hybrid DFT (HSE06) predicts that rhombohedral Rb3YCl6 (space group #167) (remark: without LO-TO splitting) has a highest-frequency Γ mode without LO–TO splitting of 260 cm-1.
DFT (r2SCAN) predicts that rhombohedral BiGa(BO3)2 (space group #148) has an electronic contribution to the dielectric constant from r2SCAN of 4.07.
PBEsol, harmonic predicts that cubic Pb2AlTaO6 (space group #225) has a PBEsol frequency of the lowest zone-center optical mode (imaginary given as negative) of 31 cm-1, a highest Γ-point phonon frequency without LO-TO splitting (PBEsol) of 822 cm-1, a lowest cell-doubling zone-boundary phonon frequency from PBEsol (imaginary frequencies given as negative) of 31 cm-1, a most negative phonon frequency (PBEsol, 0 if no imaginary modes) of 0 cm-1, an ω_max (PBEsol phonons) of 822 cm-1 and a PBEsol mean phonon frequency ⟨ω⟩ of 305 cm-1.
DFT (r2SCAN) gives orthorhombic EuGa2Se4 (space group #66) an enthalpy of formation of -1.2 eV/atom.
DFT (r2SCAN) gives KAgF3 (space group Pnma) an enthalpy of formation of -2.1 eV/atom.
DFT (r2SCAN) gives Na7Ge2SbO10 (space group C2/m) an enthalpy of formation of -1.8 eV/atom.
DFT (r2SCAN) gives monoclinic AgCdF4 (space group #12) a computed smallest valence-to-conduction band separation at the same k-point of 1.35 eV.
DFT (r2SCAN) gives Sr3RuO6 (space group P21/c) a theoretical density of 5.25 g/cm3, a formation energy with respect to competing phases of 25 meV atom⁻¹, a cohesive energy per atom of 5.20 eV/atom and a Fermi-level density of states of 0.37 per eV per atom.